wurtzite AlN with Gd on 16.7% of the cation sites, (0001) film at +1% biaxial strain, one quasi-random Al40Gd8N48 cell | DFT (LDA) (remark: the same calculation in r2SCAN+rVV10 missed its lab check) | optical permittivity perpendicular to c 5.22 | optical permittivity along c 5.35
a free-standing (101) film of 6 cation layers cut from rutile (P42/mnm) TiO2, 2×1 cell, with 2 HF taken up on each face per 50 Å² cell | one-shot HSE06 on r²SCAN+rVV10 orbitals and geometries (remark: this method missed its lab check; sensitive to the arrangement of H; the k-mesh can miss a band edge) | ionisation energy (from the bulk band edge, mean of both faces) 8.39 eV